Calculated properties

Task: estimate the DFT-PBEsol result for neutral interstitial oxygen in rock-salt lead telluride (supercell of 32 atoms).
Answer: maximum host-atom displacement Δr_max 0.688 Å

Q: What does DFT-PBEsol give for chlorine incorporated on the bromine sublattice in a sheet of MoAsBr (1 of 12 replaced) (remark: doubtful)?
A: The ionization potential is 6.00 eV.